Calculated properties

HSE06 predicts that Ga on Al's site next to Y on Al's site in alpha-Al2O3 (R-3c) (charge +1, spin 1/2, about C1 symmetry, nucleus: Al with 6 O at 1.80 to 2.02 Å, 2.0 Å from the atom with the most spin) (remark: the isotropic part lacks core polarization) has a ²⁷Al Fermi contact coupling A_iso of -11.3 MHz and a ²⁷Al anisotropic hyperfine constant b (A∥ = a + 2b) of 0.70 MHz.
rev-vdW-DF2 gives an adlayer of atomic B on Rh(100) (1.16 nm² cell) an E_f per adsorbate at 0.9 nm⁻² (average, referenced to BH3(g) and H2(g)) of -2.31 eV, an E_f per adsorbate at 2.6 nm⁻² (average, referenced to BH3(g) and H2(g)) of -2.30 eV, an E_f per adsorbate at 5.2 nm⁻² (average, referenced to BH3(g) and H2(g)) of -2.19 eV and an E_f per adsorbate at 7.7 nm⁻² (average, referenced to BH3(g) and H2(g)) of -2.07 eV.
r2SCAN predicts that AlP (space group F-43m) doped with Si to 1.5×10²¹ cm⁻³ (6.25% substitution of Al) (periodically repeated neutral dopants, lattice constants fixed at the undoped r2SCAN values) (remark: the same calculation in HSE06 missed its lab check) has a relative SOC correction to m_opt for the undoped host with rigid bands at the same electron concentration n of 0.0 %.
r2SCAN predicts that a Ga atom (bonded to 4 O; 3.54 Å from the defect) at an O vacancy with one H 2.7 Å away (charge -1; as H on metal; the missing O was bonded to 1 In and 2 Ga; the metals nearest to the vacant site are Ga at 0.8 Å, In at 2.3 Å, Ga at 2.8 Å, Ga at 3.2 Å and Ga at 3.5 Å) in amorphous In-Ga oxide (In:Ga = 1:2) (remark: not checked against measurements; a learned potential made the glass; metals trap two of the electrons, and in HSE06 such forms are almost never as stable as charge +1; without the cell's charged background, about 0.2 eV higher per unit of positive charge; with the core hole its sign may differ) has an initial-state gallium 1s core-electron binding energy minus its mean value in the film without defects of -0.16 eV and a Ga 1s binding energy shift without final-state effects, relative to the same atom in the absence of the defect of 0.09 eV.
RPBE gives an isolated In adatom at the A step of stepped Al(111) (square microfacet) a step-foot site energy referenced to the terrace of -0.416 eV.
HSE06 predicts that K on Hf's site in 1T-HfS2 (P-3m1) has a highest thermodynamically stable charge state of 1 e.
r2SCAN+rVV10 predicts that the band of the symmetric Mo-F stretch of F bonded to Mo (one mode per cell) at the reacting site after the step MoF6 → MoF5* + F* on m-HfO2(-111) surface without adsorbates (1.3 nm² per periodic cell) (remark: such values missed their lab check in r2SCAN+rVV10; other bonds also changed, which the equation doesn't show; the product may have lower forms) has a harmonic vibrational frequency of 702 cm-1.
rev-vdW-DF2 gives the reaction Ru(dmbd)(CO)3* + O* → Ru(CO)3* + CH3C(CH2)C(CH3)CH2O* on Ru(10-15) (dmbd: 2,3-dimethylbutadiene) (remark: the barrier may be far too high, as the path may not begin at the reactant's lowest pose) a Ru-C bond length in the transition state (breaking bond) of 2.60 Å, a forming C-O bond distance at the TS of 1.88 Å, a ν_imag of the transition state (magnitude, slab frozen) of 486 cm-1, a q_ads(TS), net Bader charge of -1.75 e and a ZPE correction to E_a,fwd of -0.04 eV.
optB88-vdW//rev-vdW-DF2 gives the reaction Si2Cl6* → 2 SiCl3* on Si-terminated C54-TiSi2(111) precovered with 3.3 (Cp) per nm² (slab cell with a surface area of 1.82 nm²) (remark: the same calculation in rev-vdW-DF2 missed its lab check on clean surfaces' barriers; only an estimate, as no saddle converged) an E_a from the adsorbed reactant of 2.21 eV and a transition-state energy relative to the gas-phase reactant of 1.40 eV.
r2SCAN predicts that C-doped InSb (F-43m, 2.3×10²⁰ cm⁻³, 1.56% of Sb sites substituted) (neutral dopants in a periodic supercell, lattice constants fixed at the undoped r2SCAN+rVV10 values, without SOC) (remark: the same calculation in HSE06 missed its lab check; the doped cell's gap is inverted) has an increase in the optical absorption threshold energy of 0.121 eV.
RPBE on r2SCAN geometries gives a K dopant on a Ti site in hexagonal Ti2AlN (P63/mmc, hexagonal) (remark: not checked against measurements) a K impurity formation energy, referenced to bulk K and bulk Ti of 5.89 eV.
rev-vdW-DF2//r2SCAN+rVV10 predicts that initially bare 4H-SiC(11-20) after adsorption of 14.9 F per nm² (1.07 nm² slab cell) (remark: a rebuilt layer, which a real surface needn't reach; r2SCAN+rVV10 missed its lab check on level shifts) has a ΔE_vac vs. the unmodified surface (referenced to the potential deep in the slab) of 1.88 eV.